First-principles data

Crystal	Space group	System	Method	Remark	Formation energy [eV]
ordered Hf₀.₂₅Zr₀.₅Ti₀.₂₅O₂	I4̄	V(Zr)× (4-fold site), 24 atoms per supercell, pure elements as reference	MACE-MPA-0 (machine-learned potential)	-	14.14
HfSn2GeO8	Cmm2	neutral O vacancy (site 3 of 4), 24-atom cell, from the pure elements	PBE	-	3.70
K2Se	I4/mmm	neutral Se vacancy, under +1.5% of biaxial strain in the (001) plane, 24-atom cell, K-rich	LDA	doubtful: it includes the strain energy of another functional's geometry	0.37
ordered In₀.₂₅Ga₀.₅Al₀.₂₅Sb	Pmm2	V(Al)×, 32 atoms per supercell, pure elements as reference	LDA	doubtful: it includes the strain energy of another functional's geometry	2.50
ordered Ge₁.₅Si₁.₅N₄	Pm	V(Si)× (site 2 of 3), 28 atoms per supercell, pure elements as reference	SCAN	doubtful: it includes the strain energy of another functional's geometry	11.47
CaMgHf2P4	P4/mmm	neutral Mg-on-Hf antisite, 64-atom cell, from the pure elements	r2SCAN+D3(BJ)	-	2.38
HfGe2N4	R3m	neutral Ge-on-Hf antisite (6-fold site), 28-atom cell, from the pure elements	PBEsol	-	2.89
ordered InP₀.₅As₀.₅	P4̄m2	In(As)×, 32 atoms per supercell, pure elements as reference	SevenNet-0 (machine-learned potential)	-	1.49